MgZn2Se3 (magnesium zinc selenide) (Cc, no. 9)
functional: DD-r2SCANH with spin-orbit coupling
calculated band gap: 3.25 eV